Computed values

Task: estimate the r2SCAN result for orthorhombic chromium monoboride (remark: With all its spins parallel, the crystal lies 7.7 meV per spin above this order in r2SCAN, which is far less than in the model. So its spins don't follow the model, and none of these values can be relied on).
Answer: ⟨μ_spin(Cr)⟩ including induced moments 0.57 μ_B

Task: estimate the r2SCAN+U result for FeAsO4 (ferric arsenate) in P3121.
Answer: electron effective mass in the ab plane 19 m_e

Q: What does r2SCAN give for the Ca-Ag-Zn-Ga compound CaAgZnGa2 in I-4m2?
A: The interband ε2 at 0.5 eV is 38, the interband ε2 at 0.75 eV is 22, the interband ε2 at 1 eV is 17, the interband ε2 at 1.25 eV is 13, the interband ε2 at 1.5 eV is 11 and the interband ε2 at 2 eV is 12.

Task: estimate the r2SCAN+rVV10 result for C17H12O5 in P-1.
Answer: average Bader volume per C atom 9.4 Å3, average Bader volume per H atom 6.1 Å3 and average Bader volume per O atom 15.8 Å3

Task: estimate the r2SCAN shifted to the HSE06 gap result for CoSr2PN in P21/m.
Answer: refractive index n in the crystallographic c direction at λ = 589 nm 2.74, refractive index n at 589 nm for polarisation normal to (100) 3.27 and index of refraction for b-polarized light (589 nm) 5.32

Q: What does r2SCAN give for MgMnZn4 in F-43m?
A: The 11 component of the elastic stiffness tensor in Voigt notation is 155 GPa, the 12 component of the elastic stiffness tensor in Voigt notation is 49.3 GPa and the 44 component of the elastic stiffness tensor in Voigt notation is 73.4 GPa.

Task: estimate the r2SCAN result for Ag9Ge2O11N in P1.
Answer: B/G 5.35, longitudinal sound velocity vL 3.70 km s⁻¹, vt 1.43 km s⁻¹, average speed of sound 1.62 km s⁻¹, Debye temperature 199 K and minimum lattice contribution to the thermal conductivity 0.62 W/(m K)

Task: estimate the r2SCAN result for Th2Li2As3O in P4/nmm.
Answer: volume 19.4 Å³/atom